compound; space group; method; remark; formation energy [eV per atom]
YAl2BN4; Pm; PET-OMAD-S (machine-learned potential); -; -1.07
AlGa₂Y₃N₆; Cm; SevenNet-l3i5+D3(BJ) (machine-learned potential); -; -1.12
zinc-blende manganese mononitride; -; PBEsol; -; -0.48
CaCu5-type Cu₅Y; -; MACE-MPA-0 (machine-learned potential); -; -0.19
Ni₅CoFe₂; Pmmm; SevenNet-0 (machine-learned potential); -; -0.03
Sn₂NbS₆; P3̄m1; rev-vdW-DF2; -; -0.70
Mo₃SnTe₈; Pm; PET-OMat-S (machine-learned potential); doubtful: it includes the strain energy of another functional's geometry; -0.12
ordered InTa₀.₅Nb₀.₅O₄; I4̄m2; MACE-MPA-0 (machine-learned potential); -; -2.12
HgPb₃Se₄; R3̄m; PBE; -; -0.43
GaSBr; Pmmn; rev-vdW-DF2; -; -0.80
Co₃PtGe₂Si₂; Amm2; PBEsol; doubtful: it includes the strain energy of another functional's geometry; -0.34
ordered Sc₀.₅In₀.₅N; P1̄; PET-MAD-S 1.6 (machine-learned potential); -; -1.06